crystal, space group, case, theory, remark, result
CuPdCoFe, Pmmm, -3% biaxial strain in the (001) plane, EAM (force field), -, "total energy per atom referenced to zero strain 9.640 meV atom⁻¹; average in-plane normal stress (+ tensile, − compressive) -4.516 GPa"
ordered Ba0.5Ca0.5F2, P4/mmm, +3% biaxial strain in the (001) plane, MACE-MPA-0 (machine-learned potential), -, "total energy per atom referenced to zero strain 10.81 meV atom⁻¹; average in-plane normal stress (+ tensile, − compressive) 3.217 GPa"
Ti2CaBaO6, P4/mmm, +2.25% shear strain between [110] and [001], CHGNet 0.3.0 (machine-learned potential), -, total energy per atom referenced to zero strain 1.176 meV atom⁻¹; shear stress τ 1.551 GPa
Zn2CdMg3O6, P3m1, -1% uniaxial strain along [11-20], SevenNet-l3i5 (machine-learned potential), -, total energy per atom referenced to zero strain 0.431 meV atom⁻¹; longitudinal stress in uniaxial tension (+) or compression (−) -1.057 GPa
BiSb3Te6, R3m, -0.5% biaxial strain in the (0001) plane, SevenNet-0+D3(BJ) (machine-learned potential), -, "total energy per atom referenced to zero strain 0.233 meV atom⁻¹; average in-plane normal stress (+ tensile, − compressive) -0.241 GPa"
InNbO2Te2, P21, -1% uniaxial strain along [001], DFT (PBEsol), -, total energy per atom referenced to zero strain 0.590 meV atom⁻¹; longitudinal stress in uniaxial tension (+) or compression (−) -0.754 GPa
Sb2STe2, -, "sheet, -0.75% biaxial strain in its plane", DFT (PBEsol), -, total energy per atom referenced to zero strain 1.040 meV atom⁻¹; average in-plane stress (tensile positive) -0.677 N/m
AlGa2P3, P3m1, +1% uniaxial strain along [0001], GFN1-xTB (tight binding), -, total energy per atom referenced to zero strain 0.807 meV atom⁻¹; longitudinal stress in uniaxial tension (+) or compression (−) 1.178 GPa
Ti2Te3, P-31c, -0.8% uniaxial strain along [0001], PET-OMat-S (machine-learned potential), -, total energy per atom referenced to zero strain 0.275 meV atom⁻¹; longitudinal stress in uniaxial tension (+) or compression (−) -0.414 GPa
Mo3HfN4, P-3m1, -3% biaxial strain in the (0001) plane, SevenNet-0 (machine-learned potential), -, "total energy per atom referenced to zero strain 32.05 meV atom⁻¹; average in-plane normal stress (+ tensile, − compressive) -17.61 GPa"
InSc2Y3N6, Cm, -2.25% biaxial strain in the (010) plane, PET-OMat-S (machine-learned potential), -, "total energy per atom referenced to zero strain 15.74 meV atom⁻¹; average in-plane normal stress (+ tensile, − compressive) -8.564 GPa"
zincblende AlP, F-43m, +1.5% shear strain between [110] and [001], GFN1-xTB (tight binding), -, total energy per atom referenced to zero strain 0.724 meV atom⁻¹; shear stress τ 0.725 GPa
AlIn2AsSb2, P3m1, "+3% biaxial strain in the (0001) plane, other dimensions held", PET-OMat-S (machine-learned potential), -, "total energy per atom referenced to zero strain 17.82 meV atom⁻¹; average in-plane normal stress (+ tensile, − compressive) 2.779 GPa"
ZnCu7, P2/m, +1.6% biaxial strain in the (001) plane, PBE+D3(BJ), doubtful: it includes the strain energy of another functional's geometry, total energy per atom referenced to zero strain 15.17 meV atom⁻¹
Ta3Nb3V2N8, P3m1, "-2.4% biaxial strain in the (0001) plane, other dimensions held", MACE-MPA-0 (machine-learned potential), -, "total energy per atom referenced to zero strain 30.82 meV atom⁻¹; average in-plane normal stress (+ tensile, − compressive) -20.98 GPa"
MoTi2ZrSi8, C222, "-3.6% uniaxial strain along [001], other dimensions held", SevenNet-0 (machine-learned potential), -, total energy per atom referenced to zero strain 15.00 meV atom⁻¹; longitudinal stress in uniaxial tension (+) or compression (−) -9.764 GPa
TaNbC2, P-6, -3% biaxial strain in the (10-10) plane, PET-OMAD-S (machine-learned potential), -, "total energy per atom referenced to zero strain 33.43 meV atom⁻¹; average in-plane normal stress (+ tensile, − compressive) -15.16 GPa"
monoclinic InSe, -, "+2.25% biaxial strain in the (010) plane, other dimensions held", PBE+D3, doubtful: it relaxed to a cell whose proportions differ from the given one's by over 8%, "total energy per atom referenced to zero strain 7.117 meV atom⁻¹; average in-plane normal stress (+ tensile, − compressive) 1.725 GPa"
ordered Ta0.25Nb0.75N, P-6m2, "+1.5% uniaxial strain along [0001], other dimensions held", PET-OMAD-S (machine-learned potential), -, total energy per atom referenced to zero strain 4.951 meV atom⁻¹; longitudinal stress in uniaxial tension (+) or compression (−) 9.914 GPa
B2AsSb, P-4m2, -1% biaxial strain in the (001) plane, DFT (PBE), -, "total energy per atom referenced to zero strain 2.698 meV atom⁻¹; average in-plane normal stress (+ tensile, − compressive) -2.513 GPa"
BiSb3Se3Te3, R3m, -1.5% biaxial strain in the (001) plane, PET-OMAD-S+D3(BJ) (machine-learned potential), -, "total energy per atom referenced to zero strain 1.908 meV atom⁻¹; average in-plane normal stress (+ tensile, − compressive) -0.802 GPa"
In3GaTe4, I422, "+2.25% biaxial strain in the (001) plane, other dimensions held", DFT (PBEsol), -, "total energy per atom referenced to zero strain 5.149 meV atom⁻¹; average in-plane normal stress (+ tensile, − compressive) 1.202 GPa"
Ti2NbSi2Ge, P2/m, +4.5% biaxial strain in the (001) plane, PET-MAD-S 1.6 (machine-learned potential), -, "total energy per atom referenced to zero strain 41.51 meV atom⁻¹; average in-plane normal stress (+ tensile, − compressive) 9.370 GPa"
CaMgH4, P21/m, "-2.25% biaxial strain in the (010) plane, other dimensions held", PET-OMat-S (machine-learned potential), -, "total energy per atom referenced to zero strain 3.322 meV atom⁻¹; average in-plane normal stress (+ tensile, − compressive) -2.297 GPa"